Calculated properties

Compound; Symmetry; Theory; Result
Ti4CuGa; Cmmm; r2SCAN meta-GGA; "Ga quadrupolar coupling constant C_Q (absolute value) 1.46 MHz; Ga NQR frequency ν_NQR (highest line) 0.738 MHz"
Sr2YSe3; P-3m1; r2SCAN+rVV10; "4d orbital population per Y atom (occupied states) 2.1; 4p orbital population per Se atom (occupied states) 5.1; occupied Se 4p band center relative to the Fermi level -4.40 eV"